DFT results

SnPt8 (No. 139) / r²SCAN / D_calc 19.68 g cm⁻³ / avg. NN distance rNN 2.804 Å / cell parameter a 8.421 Å / unit-cell parameter c 3.995 Å / average distance between Pt and its 12 nearest neighbours 2.813 Å
Zr2SeTe3 (No. 164), two-dimensional crystal, 2 ML / MS-B86bl / work function Φ 4.9 eV
(010)-oriented KCsC2 surface (No. 62), thickness t = 11.7 Å / HSE06 / avg. NN distance rNN 2.143 Å / slab thickness d between the centres of the outermost atoms 8.979 Å / minimum distance between any two atoms 1.256 Å
ZnHg4Cd2Te7 (No. 8), Bi_Te defect (site 4 of 7), 1 in every 21 substituted / r²SCAN / substitutional energy 2.0 eV
Ag3In (C2/m), Cd substituting for In, 1 in 8 / PBEsol+D3(BJ) (remark: doubtful: it includes the strain energy of another functional's geometry) / substitutional energy 0.0 eV
(001)-oriented BiPdTe surface (No. 198), thickness t = 10.0 Å / optB88-vdW / D(E) averaged from about 0.2 eV below to about 0.2 eV above EF 0.452 states/eV per atom
PbO2 (lead(IV) oxide) (No. 62), (100) slab, thickness t = 8.1 Å / WC (remark: doubtful) / work function Φ 7.0 eV
WNb4TiC4 (No. 2), neutral V_Nb defect (site 1 of 2), 30-atom supercell / r²SCAN / D(E) averaged from about 0.4 eV below to about 0.4 eV above EF 0.393 states/eV per atom
(110)-oriented Ni2Pt5Co2Fe surface (No. 123), thickness t = 3.8 Å / PBEsol / γ_surf 2.5 J/m2
(10-10)-oriented ZnV2N surface (No. 194), thickness t = 7.4 Å / AM05 / D(E) averaged from about 0.2 eV below to about 0.2 eV above EF 0.827 states/eV per atom
Sn4Zn3CaSr2 (No. 115), neutral V_Sr defect, 30-atom supercell, referenced to the pure elements / HSE06 (remark: doubtful: it includes the strain energy of another functional's geometry) / formation energy 3.2 eV
Au3Pd8, slab cut parallel to the (100) plane, thickness ≈ 8 Å, indexed as {510} in the underlying cubic cell, Ag substituted for the outermost Pd / HSE06 / work function Φ 4.7 eV